Simulation summary

Q: What does r2SCAN+rVV10 give for LiAgCaI4 [Imma]?
A: The formation energy is -1.24 eV/atom.